Task: estimate the PBEsol+D3(BJ) result for orthorhombic magnesium metasilicate (space group Pmma, #51).
Answer: mean electron effective mass 0.40 electron masses